Calculated properties

When an O atom (bonded to 2 In and 2 Zn; 3.66 Å from the defect) at an O vacancy holding two H (charge 0; as one H on metal and a hydroxyl; the missing O was bonded to 2 In and 1 Ga; nearest metals Ga at 1.9 Å, In at 2.3 Å, In at 2.5 Å, Zn at 3.2 Å and Zn at 3.8 Å) in amorphous phase of In-Ga-Zn-O with 5:1:6 cation stoichiometry is calculated with r2SCAN (remark: not checked against measurements; a learned potential made the glass; it may ionize in a larger cell; with the core hole its sign may differ), the O 1s BE shift (initial state only) vs. mean O BE of the defect-free film is 0.11 eV and the defect-induced initial-state shift in the O 1s binding energy of the same atom is -0.06 eV.
When Sc substituting for one Pt atom at a depth of 2.3 Å in Pt(111) is calculated with rev-vdW-DF2, the Sc z-coordinate relative to the top atoms of the clean slab (positive towards vacuum) is -2.18 angstrom, the off-site displacement of Sc is 0.13 angstrom, the shortest d(Sc–Pt) is 2.74 angstrom, the atoms-in-molecules (AIM) charge of scandium is 1.59 e and the Δr_max (host atoms) is 0.06 angstrom.
We ran r²SCAN+rVV10 on (001)-oriented polar orthorhombic ZrO2 (space group Pca2_1) between short-circuited (110)-oriented tungsten electrodes (10 cation planes thick, bcc W strained to fit the film, abrupt single-domain model, polarization counted from cubic fluorite, at the interface that the polarization points toward) (remark: not checked against measurements) and found that its height of the first electrode layer above the film's outermost cations is 2.56 angstrom, its vertical buckling in the electrode's terminating layer at the interface is 0.33 angstrom, its net Bader charge on the half of the electrode adjacent to the interface is 0.02 e/nm², its Bader atomic charge averaged over the film's outermost O atoms is -1.26 e and its maximum protrusion of film oxygen beyond the film's outermost cations is 0.94 angstrom.
We ran LAK on r²SCAN geometries on an O atom (bonded to 4 Zn; 3.95 Å from the defect) at interstitial H (charge -1; as a hydroxyl; nearest metals Zn at 2.5 Å, Zn at 2.5 Å, In at 2.7 Å, In at 2.9 Å and Zn at 3.0 Å) in amorphous In-Zn oxide (In:Zn = 1:2) (remark: such values missed their lab check; a learned potential made the glass; it may ionize in a larger cell; metals trap two of the electrons, and in HSE06 such forms are almost never as stable as charge +1; includes a lasting rearrangement of the glass) and found that its oxygen-17 quadrupolar coupling C_Q is 1.55 MHz.
When Ti diffusion via vacancies in ruthenium monosilicide (Pm-3m) (Ru-site species + V_Ru pair, chemical-potential range cut off by elemental precipitation or spontaneous vacancies, stability against other compounds not imposed) is calculated with RPBE on r²SCAN geometries (remark: the same calculation in r2SCAN missed its lab check; an upper bound; sensitive to the numerical settings; diffusion in real samples may be far faster), the Q with thermal equilibrium vacancies (Ru-rich limit) is 4.32 eV and the Q with thermal equilibrium vacancies (Si-rich limit) is 3.85 eV.
When the reaction Si* + 4 CH3SH(g) → Si vacancy holding 4 H + Si(SCH3)4(g) at a top Si atom (originally bonded to 4 O) on amorphous SiO2 with 1.4 free OH per nm² (1.45 nm² cell) is calculated with HSE06-D3(BJ)//r²SCAN+rVV10 (remark: r2SCAN+rVV10 missed its lab check on which materials etch; a state may be metastable; another Si also takes a fifth neighbour, which the equation doesn't show; one patch of a glass that a learned potential made; the site is in a strained three-membered ring; the surface is metastable, as it has a lower form), the overall ΔE per removed atom is -1.10 eV.
When monoclinic (P21/c) Hf0.5Zr0.5O2 with Sc on 3.12% of cation sites and H on 1.56% of anion sites (no applied stress, one SQS realization with cell contents Zr16Hf15ScO63H) is calculated with LDA (remark: not checked against measurements), the energy relative to the polar o-phase (Pca2_1) is -45.8 meV per formula unit.
When He_i diffusion in TiAlN2 (I41/amd) (highest saddle point for 3D diffusion, He coordinated by 1 Al and 1 N, host Al displaced from lattice sites) is calculated with r2SCAN, the QTAIM atomic charge q(He) is -0.11 e and the QTAIM atomic basin volume of He is 3.4 Å3.
When an ordered monolayer of the phosphonic acid C10H6F17O3P (R-PO(OH)2 → RPO3H* + ½ H2, R = 1H,1H,2H,2H-perfluorodecyl) on bare NiAl(110) surface is calculated with optB88-vdW on rev-vdW-DF2 geometries (remark: not checked against measurements; a small difference, which magnifies errors), the reaction energy ΔEr per molecule inserted into the monolayer (from 2.47 to 2.89 molecules/nm², negative if downhill) is -4.4 eV and the reaction energy ΔEr per molecule inserted into the monolayer (from 2.89 to 3.46 molecules/nm², negative if downhill) is -3.3 eV.
We ran RPBE//r²SCAN+rVV10 on the reaction N-H* + N-Al(NH2)2* → (N)2Al(NH2)* + NH3 (condensation; following N-H* + AlMe3 → N-AlMe2* + CH4 and then N-AlMe2* + NH3 → N-AlMe(NH2)* + CH4 and then N-AlMe(NH2)* + NH3 → N-Al(NH2)2* + CH4; the grafted Al is bonded to one N and one NH2 of the surface) on AlN(10-10), with one NH2 on each top Al and one H on each top N (0.93 nm² cell) (remark: not checked against measurements; may be largely strain) and found that its energy of reaction including desorption of the gaseous product is 1.73 eV, its E_adsorbed products − E_reactants, before desorption is 0.26 eV and its gaseous product desorption energy is 1.47 eV.
When interstitial Ar in cubic ceria is calculated with r²SCAN with HSE06 band edges (remark: the carriers may be the host's own; r2SCAN misplaces the host's 4f levels; a lower state may be missing; the guest may have taken a host atom's site; the host's gap may be too narrow; the carriers probably lie mostly on the host's atoms), the ε(2+/0) − Ev is 0.36 eV and the Ec − ε(2+/0) is 3.27 eV.
When (CH3)3CNH2 on the (111) surface of iridium precovered with 6.8 chlorine atoms per nm² (supercell area of 1.03 nm²) is calculated with optB88-vdW//rev-vdW-DF2 (remark: the same calculation in rev-vdW-DF2 missed its lab check on clean surfaces), the Ead (negative = bound) is -1.58 eV and the ΔΔE_ads vs. clean surface (positive = weaker binding) is 0.04 eV.
When an In atom (bonded to 5 O and 1 H; to 6 O without the defect; 2.03 Å from the defect) at an O vacancy holding two H (charge +2; as one H on metal and a hydroxyl; the missing O was bonded to 3 In and 1 Zn; nearest metals Zn at 1.8 Å, In at 2.2 Å, In at 2.3 Å, In at 2.8 Å and In at 3.0 Å) in amorphous indium-zinc oxide (1:1 In:Zn) is calculated with r2SCAN (remark: such values missed their lab check, which had only other elements; a learned potential made the glass), the ¹¹⁵In nuclear quadrupole coupling constant (C_Q) is 230 MHz and the EFG asymmetry parameter η is 0.38.
We ran LAK on r²SCAN geometries on an O atom (bonded to 1 In, 1 Ga and 1 Zn; 3.52 Å from the defect) at an O vacancy (charge +2; the missing O was bonded to 1 In, 2 Ga and 1 Zn; nearest metals In at 2.3 Å, Zn at 2.4 Å, Ga at 2.6 Å, Ga at 2.7 Å and Ga at 3.1 Å) in amorphous phase of In-Ga-Zn-O with 3:2:1 cation stoichiometry (remark: such values missed their lab check; a learned potential made the glass) and found that its oxygen-17 quadrupolar coupling C_Q is 5.35 MHz.
We ran r2SCAN on interstitial F adjacent to a Mg atom occupying a Si lattice site in 4H-silicon carbide (P63mc) (4H, q = 0, Cs symmetry) and found that its F-C bond distance at the defect site is 1.453 angstrom, its Mg-F bond distance at the defect site is 1.778 angstrom and its net spin magnetic moment is 1 μ_B.
When a free-standing (001) film of 10 cation layers cut from rutile (P42/mnm) GeO2 (2×2 cell, with 4 H2O taken up on each face per 78 Å² cell) is calculated with r²SCAN+rVV10 (remark: this method missed its lab check), the surface energy (mean of both faces, relative to the crystal and free H2O at 0 K) is 0.66 J/m^2 and the E_ads per H2O on the clean slab (negative if exothermic) is -2.301 eV.
We ran rev-vdW-DF2 on an ordered monolayer of the phosphonic acid C11H25O3P (R-PO(OH)2 → RPO3H* + ½ H2, R = undecyl) on pristine (111) facet of Al (4.84 molecules per square nanometre, with 1 in the computational cell) (remark: not checked against measurements) and found that its substrate work function before coating is 4.32 eV.
When CH2CH2I on the (0001) surface of ruthenium precovered with 5.9 chlorine atoms per nm² (supercell area of 1.02 nm²) is calculated with rev-vdW-DF2, the net Bader charge of the adsorbate is 0.01 e, the change in work function due to adsorption is -0.33 eV and the highest harmonic vibrational frequency of the adsorbate is 3061 cm-1.
We ran r²SCAN molecular dynamics on the recoil ejection of NH3 from the surface of (100) surface of TiN, initially bare, with 16.8 hydrogen atoms added per square nanometer (one run with NH3 recoiling as a unit at an initial 1.636 eV along the outward normal, bound to the surface by 1 N–Ti bond, its N starting 0.49 Å below the uppermost atom, 0.71 nm² supercell at 0 K) (remark: may be off, as the trajectory didn't conserve energy well) and found that its force pulling the NH3 fragment back toward the surface at 13.3 fs is 1.19 eV/Å, its force pulling the NH3 fragment back toward the surface at 28.3 fs is 0.79 eV/Å, its force pulling the NH3 fragment back toward the surface at 49.3 fs is 0.37 eV/Å, its force pulling the NH3 fragment back toward the surface at 76.3 fs is 0.11 eV/Å and its force pulling the NH3 fragment back toward the surface at 106.3 fs is 0.02 eV/Å.
When an O atom (of a hydroxyl; neighbours Zn at 1.90 Å (which has 4 O), In at 2.14 Å (5 O); H at 0.972 Å; 0.97 Å from the defect) at interstitial H (charge +1; as a hydroxyl; nearest metals Zn at 2.5 Å, In at 2.7 Å, Zn at 3.0 Å, Zn at 3.1 Å and Ga at 3.4 Å) in low-density a-InGaZnO4 (ρ = 5.24 g/cm³) is calculated with r²SCAN with half a core hole (remark: such values missed their lab check; a learned potential made the glass; includes a lasting rearrangement of the glass), the oxygen K-edge absorption threshold shift ΔE relative to the same atom in the absence of the defect is 1.98 eV and the O K-edge absorption centroid shift relative to the same atom without the defect is 1.28 eV.
We ran r²SCAN+rVV10 on the etch step (*Si)2SnF2 → the surface without it + SnF2(g) (SnF2 leaving; once the site has reacted with 1 F2; Sn in place of the reacting Si atom) on dimerized Si(100)-(2×1) with one terminal Si-F bond per dimer atom (cell area 1.18 nm²) (remark: this method missed its lab check on barriers; a higher saddle may lie on the way; the saddle covers only a later part of the step; the saddle may be that of another motion) and found that its reaction barrier height is 1.34 eV and its maximum energy increase from any state to any later state along the reaction path, counting desorption is 2.16 eV.
When interstitial P in rhombohedral perovskite lanthanum aluminate is calculated with G₀W₀@r²SCAN + r²SCAN relaxation energies (remark: a lower state may be missing; r2SCAN misplaces the host's 4f levels; the host's gap may be too narrow; not converged with the cell's size; not checked against measurements), the ε(3+/+) − Ev is 3.31 eV.
When interstitial Cr in diamond-cubic Ge (Fd-3m) (at the measured lattice, charge +1, spin 5/2, about Td symmetry) is calculated with HSE06, the spin population summed over all Cr atoms is 4.23 electrons and the spin population summed over all Ge atoms is 0.77 electrons.
When an In atom (bonded to 5 O and 1 H; to 5 O without the defect; 2.22 Å from the defect) at an O vacancy with one H 2.9 Å away (charge -1; as H on metal; the missing O was bonded to 2 In, 1 Ga and 1 Zn; the metals nearest to the vacant site are Ga at 1.4 Å, In at 2.0 Å, In at 2.2 Å, Zn at 2.4 Å and Ga at 3.2 Å) in amorphous phase of In-Ga-Zn-O with 3:1:1 cation stoichiometry is calculated with LAK on r²SCAN geometries (remark: such values missed their lab check, which had only other elements; a learned potential made the glass; the structure isn't a minimum in HSE06; it may ionize in a larger cell; metals trap two of the electrons, and in HSE06 such forms are almost never as stable as charge +1), the ¹¹⁵In nuclear quadrupole coupling constant (C_Q) is 237 MHz.